Computed values

crystal, system, theory, remark, result
thermal atomic layer deposition of ruthenium on the Ru(0001) surface with Ru(dmbd)(CO)3 followed by O2 and then NH3, "doses: 10 Pa for 2 s then 100 Pa for 10 s then 100 Pa for 10 s, with 5 s purges, dmbd: 2,3-dimethylbutadiene", a mean-field microkinetic model on r2SCAN+rVV10//rev-vdW-DF2 (worse than guessing on published processes), "this model missed its lab check; the model has no sink for the precursor's carbon, so any that stays limits growth; the window has gaps; near this end, may be a numerical spike", lowest temperature of the ALD window (scanned from 50 to 400 °C) 200 °C
m-HfO2 (P21/c), "in-plane lattice fixed to the polar phase's (001) plane at -3% biaxial strain, most stable orientation of this phase", DFT-PBEsol, not checked against measurements, shortest edge of the pseudocubic cell 4.867 Å; middle edge of the pseudocubic cell 5.071 Å; longest edge of the pseudocubic cell 5.392 Å